With r²SCAN ΔSCF on r²SCAN+rVV10 geometries, we obtain for a surface Ir atom (bonded to 9 Ir, and to C of the adsorbate; 1.2 Å below the adsorbate-free surface's top heavy atom) beside intact adsorbed CpH on Ir(111), with a quarter layer of O in fcc hollows (2×2) (coverage 0.98 per nm²) (remark: its lab check passed, but had no case like this; a bond of the surface opens) an Ir 4f7/2 core-level binding energy relative to EF (calibrated against one experimental peak) of 60.60 eV, an EB(Ir 4f7/2) − EB(substrate Ir 4f7/2) of -0.21 eV, an initial-state component of the Ir 4f7/2 binding energy shift with respect to the substrate line of -0.31 eV and a final-state (screening) contribution to the Ir 4f7/2 binding energy shift from the substrate line of 0.10 eV.